DFT results

DFT-r2SCAN run on Ni5RuZn6 intermetallic in Cmmm finished: abs. cross section per particle volume (small sphere in water, 400–700 nm) = 22 μm²/μm³, abs. cross section per particle volume (small sphere in water, 700–1350 nm) = 5.2 μm²/μm³
DFT-r2SCAN run on BaMgAu2Sn intermetallic in I-4m2 finished: abs. cross section per particle volume (small sphere in water, 400–700 nm) = 20 μm²/μm³, abs. cross section per particle volume (small sphere in water, 700–1350 nm) = 5.3 μm²/μm³
r2SCAN+rVV10 run on YLaGeSe in R3m finished: abs. cross section per particle volume (small sphere in water, 400–700 nm) = 14 μm²/μm³, abs. cross section per particle volume (small sphere in water, 700–1350 nm) = 6.7 μm²/μm³
DFT-r2SCAN run on PrCuIn intermetallic in P-62m finished: abs. cross section per particle volume (small sphere in water, 400–700 nm) = 14 μm²/μm³, abs. cross section per particle volume (small sphere in water, 700–1350 nm) = 5.2 μm²/μm³
r2SCAN+rVV10 run on CsRb2Ag2Cl7 in I4/mmm finished: abs. cross section per particle volume (small sphere in water, 400–700 nm) = 8.4 μm²/μm³, abs. cross section per particle volume (small sphere in water, 700–1350 nm) = 38 μm²/μm³
DFT-r2SCAN run on MnNi3 intermetallic in Pmmn finished: abs. cross section per particle volume (small sphere in water, 400–700 nm) = 14 μm²/μm³, abs. cross section per particle volume (small sphere in water, 700–1350 nm) = 4.5 μm²/μm³
DFT-r2SCAN run on LuNiPb in P-62m finished: abs. cross section per particle volume (small sphere in water, 400–700 nm) = 12 μm²/μm³, abs. cross section per particle volume (small sphere in water, 700–1350 nm) = 3.1 μm²/μm³
DFT-r2SCAN run on VNi4Pt4 in I4/mmm finished: abs. cross section per particle volume (small sphere in water, 400–700 nm) = 9.3 μm²/μm³, abs. cross section per particle volume (small sphere in water, 700–1350 nm) = 2.5 μm²/μm³